First-principles data

AcTaS4 in I41/amd | r2SCAN+rVV10 | electron density of states mass 0.73 m_e | effective density of conduction states at 300 K 1.6e+19 per cm³ | distance to the next conduction band 0.56 eV | hole mass 1.8 m_e | hole density of states mass 2.8 m_e | effective density of valence states at 300 K 1.2e+20 per cm³